Relaxed structures from a DFT study of As on P's site at the P core of the 30° Shockley partial in InP (F-43m)

They can include metastable forms and reference structures, such as a clean host or a free molecule. Learned potentials proposed many of the starting structures, and made any amorphous part.

The defect in the dipole's cell (AsIn288P287), relaxed in r2SCAN:
576
Lattice="22.3452 -20.4671 0.9988 21.172 20.4671 -0.9253 0 0 16.707" pbc="T T T"
P 13.006 9.792 -0.406
In 27.546 7.211 -0.256
P 27.505 9.766 -0.256
In 15.435 10.633 -0.275
In 29.899 10.627 -0.34
P 17.897 6.393 -0.228
P 25.139 6.37 -0.196
In 20.316 7.23 -0.192
P 20.285 9.785 -0.207
In 22.698 10.63 -0.202
P 15.467 13.194 -0.248
P 22.699 13.186 -0.161
In 17.89 14.043 -0.171
In 25.105 14.036 -0.197
In 25.217 3.815 -0.136
P 17.964 16.6 -0.076
P 25.127 16.592 -0.113
In 20.387 17.47 -0.054
In 22.94 0.413 0.022
In 15.87 0.456 0.033
P 13.532 -0.459 0.14
In 27.998 -2.979 0.234
In 13.613 -3.007 0.289
P 30.529 -7.227 0.391
P 32.976 -3.74 0.368
In 11.176 -6.649 0.484
In 32.949 -6.319 0.483
As 11.243 -4.07 0.502
P 8.724 -7.3 0.622
In 6.342 -3.001 0.74
In 35.416 -2.927 0.85
P 6.393 -0.438 0.874
In 4.059 0.471 0.996
P 42.964 -0.439 1.102
In 40.569 0.424 1.169
P 4.407 3.006 1.248
P 35.62 -0.395 1.281
In 6.857 3.839 1.307
P 6.921 6.395 1.422
In 35.927 3.883 1.52
P 9.971 -0.625 1.634
P 35.97 6.434 1.56
In 9.36 7.209 1.617
P 11.893 2.925 1.718
P 33.521 3.126 1.69
In 31.146 7.282 1.704
P 31.13 9.828 1.732
In 11.795 10.676 1.664
In 14.304 3.83 1.843
P 14.245 6.387 1.763
P 28.761 6.383 1.827
P 16.654 9.788 1.824
In 26.31 10.625 1.84
In 28.826 3.823 1.888
P 21.524 6.377 1.903
In 16.67 7.231 1.851
In 23.936 7.222 1.893
P 23.902 9.779 1.884
In 19.074 10.634 1.881
P 19.092 13.192 1.921
P 26.304 13.182 1.877
In 21.506 14.045 1.937
P 31.264 -0.454 1.978
P 19.184 2.977 1.953
P 26.427 2.968 1.957
In 21.598 3.822 1.968
P 21.565 16.603 2.031
In 23.974 17.469 2.002
P 24.175 -0.442 2.108
In 12.244 0.414 2.144
In 19.349 0.428 2.133
In 26.576 0.414 2.07
P 16.949 -0.426 2.184
P 19.53 -17.483 2.3
In 21.936 -16.618 2.252
P 22.006 -14.06 2.337
In 24.421 -13.209 2.342
In 21.996 -6.392 2.339
P 21.931 -3.837 2.263
In 17.117 -2.98 2.306
In 24.344 -2.992 2.27
In 33.509 0.659 2.333
In 17.2 -13.194 2.399
P 24.445 -10.65 2.372
P 17.202 -10.639 2.427
In 19.61 -9.794 2.376
In 26.866 -9.805 2.417
P 19.584 -7.238 2.358
P 26.856 -7.247 2.385
In 14.753 -6.404 2.446
P 14.726 -3.845 2.416
P 29.233 -3.838 2.356
In 31.653 -2.95 2.393
In 29.279 -6.395 2.46
In 9.936 -3.079 2.517
P 31.728 -10.683 2.561
In 12.38 -9.836 2.575
P 12.363 -7.288 2.621
P 34.163 -7.217 2.6
In 7.532 -6.436 2.72
In 36.598 -6.398 2.828
P 7.541 -3.882 2.785
In 7.821 0.439 2.804
P 36.658 -3.839 2.92
In 39.105 -3.008 3.019
P 2.975 -0.438 3.104
P 39.372 -0.459 3.239
In 0.586 0.436 3.164
In 36.981 0.373 3.351
P 8.134 2.937 3.38
P 37.099 2.957 3.572
In 10.593 3.729 3.745
P 10.585 6.312 3.728
In 34.776 7.26 3.668
In 32.38 3.984 3.806
P 32.345 6.512 3.796
In 13.001 7.216 3.834
P 13.006 9.789 3.772
In 29.926 10.656 3.832
In 27.556 7.235 3.917
P 27.524 9.792 3.919
In 15.431 10.639 3.902
P 15.455 13.201 3.929
P 15.526 2.972 3.969
P 30.035 2.966 3.964
In 17.954 3.818 4.026
In 25.218 3.822 4.037
P 17.887 6.375 3.951
P 25.151 6.379 3.978
In 20.308 7.223 3.986
P 20.286 9.78 3.97
In 22.7 10.633 3.975
P 22.714 13.192 4.014
In 17.88 14.042 4.011
In 25.123 14.051 3.98
In 30.123 0.387 4.106
P 22.815 2.971 4.063
P 17.943 16.599 4.114
P 25.182 16.613 4.065
In 20.363 17.465 4.128
P 27.732 -0.452 4.197
P 20.583 -0.437 4.207
In 15.662 0.427 4.234
In 22.977 0.419 4.188
P 23.131 -17.473 4.338
In 25.551 -16.61 4.343
In 20.727 -2.988 4.348
In 18.317 -16.629 4.397
P 25.629 -14.053 4.435
In 20.796 -13.209 4.431
P 23.208 -7.243 4.436
P 18.328 -3.841 4.386
P 25.565 -3.846 4.378
In 27.984 -2.994 4.419
P 13.221 -0.433 4.368
P 18.389 -14.066 4.474
In 28.053 -13.206 4.502
P 20.813 -10.649 4.463
P 28.091 -10.644 4.517
In 16.003 -9.8 4.528
In 23.227 -9.8 4.457
P 15.976 -7.247 4.519
In 18.379 -6.396 4.45
In 25.628 -6.401 4.462
P 32.99 -3.729 4.542
In 13.476 -2.984 4.474
P 13.607 -10.665 4.63
In 30.519 -9.794 4.629
P 30.533 -7.221 4.568
In 11.112 -6.36 4.671
In 32.953 -6.311 4.659
P 11.058 -3.766 4.703
P 8.732 -7.257 4.798
In 6.422 -2.997 4.915
In 35.457 -2.97 5.02
P 6.738 -0.437 4.998
In 4.293 0.43 5.139
In 33.595 0.652 5.131
P 42.883 -0.443 5.293
In 40.493 0.428 5.373
P 4.445 2.985 5.414
P 35.842 -0.472 5.484
In 6.882 3.821 5.465
P 6.933 6.383 5.585
In 35.954 3.891 5.679
P 35.98 6.439 5.744
In 9.364 7.209 5.786
In 11.795 10.677 5.839
P 11.84 2.888 5.925
P 33.566 3.103 5.863
P 14.229 6.361 5.944
In 31.139 7.296 5.902
P 31.127 9.84 5.913
In 14.273 3.797 6.032
In 28.815 3.83 6.03
P 28.757 6.39 6
In 16.657 7.218 6.026
P 16.649 9.778 5.997
In 26.31 10.62 6.016
P 19.19 2.975 6.126
P 26.418 2.97 6.13
In 21.603 3.821 6.143
P 21.527 6.376 6.078
In 23.939 7.22 6.066
P 23.902 9.776 6.059
In 19.071 10.627 6.056
P 19.093 13.185 6.092
P 26.298 13.175 6.06
In 21.507 14.044 6.108
P 31.471 -0.382 6.181
P 21.57 16.603 6.195
In 23.978 17.479 6.162
P 16.968 -0.436 6.28
P 24.149 -0.445 6.301
In 19.363 0.425 6.267
In 26.539 0.416 6.271
In 21.922 -16.615 6.431
P 19.513 -17.48 6.476
P 22.001 -14.057 6.514
In 24.414 -13.198 6.52
P 24.447 -10.641 6.548
P 19.582 -7.237 6.544
In 21.994 -6.394 6.521
P 14.71 -3.857 6.533
P 21.929 -3.839 6.451
P 29.26 -3.815 6.529
In 17.102 -2.988 6.455
In 24.341 -2.995 6.453
In 17.208 -13.19 6.576
P 17.205 -10.636 6.613
In 19.612 -9.793 6.558
In 26.869 -9.795 6.597
P 26.867 -7.235 6.561
In 14.758 -6.412 6.605
In 29.291 -6.377 6.636
In 31.682 -2.906 6.569
In 12.102 0.403 6.564
P 31.729 -10.684 6.735
In 12.375 -9.827 6.704
P 12.36 -7.277 6.698
P 34.161 -7.217 6.776
In 7.526 -6.45 6.908
In 9.925 -3.101 6.926
In 36.595 -6.401 7.018
P 7.525 -3.902 7.001
P 36.646 -3.844 7.128
In 39.084 -2.994 7.208
P 3.006 -0.426 7.192
In 7.681 0.449 7.232
In 0.61 0.437 7.28
P 39.313 -0.442 7.463
In 36.92 0.451 7.606
P 8.09 2.968 7.581
P 9.931 -0.627 7.744
P 37.101 3.005 7.762
In 34.762 7.279 7.841
In 10.561 3.747 7.942
P 10.575 6.325 7.907
P 13.005 9.791 7.947
In 32.366 3.902 7.954
P 32.353 6.457 7.962
In 12.996 7.219 8.01
In 29.908 10.642 8.014
P 15.555 2.976 8.141
P 29.999 3.001 8.128
P 17.894 6.388 8.126
In 27.549 7.217 8.098
P 20.284 9.782 8.147
P 27.513 9.774 8.097
In 15.434 10.632 8.079
P 15.466 13.193 8.105
In 30.179 0.453 8.21
P 22.811 2.967 8.243
In 17.968 3.837 8.197
In 25.218 3.818 8.218
P 25.142 6.373 8.158
In 20.314 7.227 8.161
In 22.698 10.628 8.151
P 22.698 13.185 8.192
In 17.89 14.042 8.183
In 25.104 14.035 8.157
P 25.128 16.591 8.242
P 27.785 -0.434 8.343
P 17.963 16.6 8.278
In 20.384 17.47 8.299
P 20.535 -0.432 8.392
In 15.859 0.443 8.386
In 22.94 0.414 8.376
P 23.138 -17.474 8.503
In 25.56 -16.613 8.501
In 20.703 -2.984 8.523
P 13.521 -0.48 8.493
In 18.33 -16.619 8.583
P 25.632 -14.056 8.6
In 20.8 -13.205 8.611
P 20.82 -10.647 8.641
In 23.233 -9.797 8.636
P 23.217 -7.24 8.612
In 18.363 -6.39 8.628
In 25.635 -6.394 8.638
P 18.295 -3.833 8.559
P 25.58 -3.838 8.552
In 13.549 -3.036 8.646
In 27.999 -2.979 8.588
P 18.394 -14.059 8.654
In 28.06 -13.219 8.669
P 28.092 -10.654 8.691
In 15.985 -9.795 8.705
P 15.955 -7.238 8.7
P 30.529 -7.227 8.745
P 32.976 -3.74 8.722
P 13.575 -10.63 8.801
In 30.518 -9.8 8.804
In 11.177 -6.57 8.839
In 32.949 -6.32 8.837
P 11.228 -4.054 8.85
P 8.737 -7.283 8.976
In 6.344 -3.006 9.095
In 35.416 -2.927 9.203
P 6.394 -0.442 9.229
In 4.06 0.471 9.35
P 42.964 -0.439 9.456
In 40.569 0.425 9.523
P 35.621 -0.396 9.635
P 4.408 3.005 9.601
In 6.859 3.836 9.661
P 6.922 6.392 9.775
In 35.927 3.882 9.872
P 35.971 6.433 9.91
P 9.976 -0.636 9.987
P 33.522 3.126 10.043
In 9.36 7.209 9.97
In 11.795 10.675 10.017
P 11.892 2.923 10.071
P 14.244 6.384 10.116
In 31.146 7.285 10.057
P 31.13 9.832 10.085
In 14.303 3.828 10.196
In 28.827 3.825 10.241
P 28.762 6.386 10.181
In 16.669 7.229 10.204
In 23.936 7.223 10.246
P 16.653 9.787 10.177
P 23.903 9.779 10.237
In 19.074 10.633 10.234
In 26.312 10.626 10.193
P 26.304 13.183 10.23
P 31.264 -0.454 10.331
P 19.183 2.976 10.306
P 26.427 2.969 10.31
In 21.597 3.822 10.321
P 21.524 6.377 10.257
P 19.091 13.191 10.274
In 21.505 14.045 10.29
In 26.576 0.415 10.424
P 21.562 16.602 10.383
In 23.971 17.469 10.354
P 16.946 -0.426 10.537
P 24.176 -0.441 10.461
In 12.245 0.411 10.496
In 19.347 0.427 10.486
In 21.936 -16.618 10.606
P 21.932 -3.837 10.614
In 24.345 -2.992 10.622
P 19.531 -17.483 10.653
P 22.006 -14.061 10.69
In 24.421 -13.209 10.696
P 24.445 -10.651 10.726
In 19.611 -9.794 10.729
P 19.584 -7.238 10.711
P 26.857 -7.247 10.738
In 21.996 -6.392 10.692
P 29.233 -3.838 10.71
In 17.103 -2.98 10.651
In 31.653 -2.951 10.747
In 33.509 0.659 10.686
In 17.201 -13.194 10.752
P 17.203 -10.639 10.78
In 26.866 -9.805 10.771
In 14.752 -6.405 10.802
In 29.279 -6.395 10.813
P 14.709 -3.847 10.761
In 9.962 -3.103 10.827
P 31.727 -10.683 10.915
In 12.375 -9.822 10.92
P 12.357 -7.27 10.964
P 34.163 -7.217 10.953
In 7.532 -6.435 11.072
P 7.558 -3.883 11.132
In 36.598 -6.398 11.181
In 7.825 0.431 11.159
P 36.658 -3.839 11.274
In 39.104 -3.008 11.372
P 2.975 -0.438 11.457
In 0.586 0.436 11.517
P 39.372 -0.459 11.592
In 36.98 0.373 11.704
P 8.135 2.932 11.732
P 37.099 2.957 11.926
In 34.776 7.26 12.016
In 10.593 3.728 12.098
P 10.585 6.312 12.081
P 32.345 6.512 12.148
P 13.006 9.789 12.125
In 32.379 3.984 12.159
In 13.001 7.216 12.186
In 29.926 10.656 12.186
P 15.526 2.972 12.322
P 30.035 2.966 12.316
P 17.888 6.375 12.304
P 25.151 6.379 12.332
In 20.308 7.223 12.34
In 27.556 7.235 12.27
P 20.286 9.781 12.323
P 27.524 9.792 12.273
In 15.431 10.639 12.255
In 22.7 10.633 12.328
P 15.455 13.201 12.283
In 25.123 14.05 12.333
P 22.815 2.971 12.416
In 17.954 3.819 12.379
In 25.218 3.822 12.39
P 22.714 13.192 12.367
In 17.88 14.042 12.365
P 25.182 16.613 12.413
P 27.732 -0.452 12.55
In 22.977 0.419 12.541
In 30.123 0.386 12.459
P 17.943 16.6 12.467
In 20.362 17.465 12.481
P 20.583 -0.437 12.559
In 15.662 0.427 12.589
P 23.131 -17.473 12.692
In 25.551 -16.61 12.696
P 18.326 -3.841 12.727
P 25.565 -3.846 12.731
In 20.726 -2.988 12.697
P 13.222 -0.433 12.723
In 18.317 -16.629 12.751
P 18.389 -14.066 12.828
P 25.629 -14.053 12.789
In 20.796 -13.209 12.784
P 20.813 -10.649 12.817
In 23.227 -9.8 12.811
P 23.208 -7.243 12.789
In 18.379 -6.396 12.802
In 25.628 -6.401 12.815
In 13.476 -2.984 12.828
In 27.984 -2.994 12.772
In 28.053 -13.206 12.854
P 28.091 -10.644 12.87
In 16.003 -9.801 12.879
P 15.976 -7.248 12.872
P 30.533 -7.221 12.921
P 32.99 -3.729 12.896
P 13.607 -10.665 12.97
In 30.519 -9.794 12.983
In 11.112 -6.36 13.026
In 32.953 -6.311 13.012
P 11.057 -3.766 13.033
P 8.732 -7.257 13.151
In 6.422 -2.997 13.258
In 35.457 -2.97 13.374
P 6.738 -0.438 13.352
In 4.293 0.43 13.491
In 33.595 0.652 13.485
P 42.883 -0.443 13.646
In 40.493 0.428 13.726
P 35.841 -0.472 13.838
P 4.445 2.984 13.767
In 6.882 3.822 13.816
P 6.933 6.383 13.937
In 35.953 3.892 14.031
P 35.979 6.441 14.095
In 9.364 7.209 14.139
P 33.565 3.103 14.216
In 11.795 10.677 14.193
P 11.841 2.891 14.279
P 14.23 6.363 14.298
In 31.139 7.293 14.254
P 31.127 9.836 14.267
In 14.274 3.799 14.385
In 28.814 3.829 14.383
P 21.527 6.377 14.432
P 28.756 6.388 14.353
In 16.658 7.219 14.379
In 23.939 7.22 14.42
P 16.649 9.779 14.35
P 23.901 9.776 14.413
In 19.071 10.627 14.409
In 26.309 10.62 14.369
P 19.094 13.186 14.446
P 26.298 13.175 14.413
P 31.47 -0.382 14.534
P 19.192 2.977 14.479
P 26.417 2.969 14.483
In 21.604 3.822 14.496
In 21.508 14.044 14.461
P 21.572 16.603 14.548
In 23.98 17.479 14.513
P 16.971 -0.435 14.634
In 19.366 0.427 14.62
In 26.539 0.415 14.624
P 24.148 -0.446 14.654
P 19.513 -17.48 14.83
In 21.922 -16.615 14.785
P 21.927 -3.839 14.802
In 17.116 -2.987 14.801
In 24.34 -2.995 14.805
P 22 -14.057 14.867
In 17.207 -13.19 14.929
In 24.414 -13.198 14.874
P 24.446 -10.641 14.902
In 19.611 -9.793 14.911
In 26.869 -9.795 14.95
P 19.582 -7.237 14.896
P 26.866 -7.235 14.915
In 21.994 -6.394 14.874
P 14.727 -3.858 14.876
P 29.26 -3.815 14.883
In 31.682 -2.906 14.923
In 12.103 0.407 14.918
P 17.204 -10.636 14.966
In 12.379 -9.843 15.049
P 12.366 -7.296 15.041
In 14.759 -6.414 14.961
In 29.291 -6.377 14.989
P 31.729 -10.684 15.089
P 34.161 -7.217 15.13
In 9.903 -3.082 15.242
In 7.527 -6.45 15.259
P 7.513 -3.902 15.348
In 36.595 -6.401 15.371
P 36.646 -3.844 15.481
P 3.006 -0.426 15.544
In 39.085 -2.993 15.562
In 0.609 0.437 15.633
In 7.678 0.457 15.585
P 39.312 -0.442 15.816
P 8.089 2.974 15.934
In 36.92 0.452 15.959
P 9.928 -0.617 16.096
P 37.1 3.007 16.116
In 34.762 7.276 16.195
In 10.561 3.748 16.295
In 32.365 3.901 16.307
P 10.575 6.327 16.26
P 32.353 6.455 16.315
In 12.997 7.22 16.364
P 15.56 2.987 16.495
P 29.999 3 16.482
In 30.178 0.452 16.564
P 22.811 2.966 16.597
In 17.974 3.843 16.55
P 20.535 -0.432 16.746
P 27.784 -0.435 16.696
P 23.139 -17.474 16.857
In 18.33 -16.619 16.937
In 25.56 -16.612 16.854
P 18.298 -3.832 16.912
P 25.578 -3.838 16.906
In 20.705 -2.985 16.877
P 18.393 -14.058 17.008
P 25.632 -14.056 16.954
In 20.8 -13.205 16.965
In 28.06 -13.219 17.021
P 28.092 -10.654 17.044
P 20.819 -10.646 16.994
In 23.232 -9.797 16.99
P 23.216 -7.24 16.966
In 18.365 -6.389 16.982
In 25.634 -6.394 16.991
In 15.985 -9.797 17.059
P 15.957 -7.239 17.054
P 13.575 -10.634 17.154
In 30.518 -9.8 17.158
